DFT results

Formula & Symmetry & Case & Method & Remark & Result \\
\hline
α-quartz SiO2 & P3221 & interstitial Cu, charge 0, spin 1/2, about C2 symmetry, nucleus: O with 2 Si at 1.60 to 1.71 Å, 2.5 Å from the atom with the most spin, mean of 2 alike & DFT-HSE06 & this charge is never the stable one & l = 1 component of the spin population in the atom's PAW sphere 0.112 electrons \\
the gas-phase dissociative electron attachment e⁻ + TeF2 → TeF⁻ + F & - & - & PBE0-D3(BJ)//ωB97X-D3(BJ) & not checked against measurements & 0 K thermochemical limit for the reaction 1.45 eV \\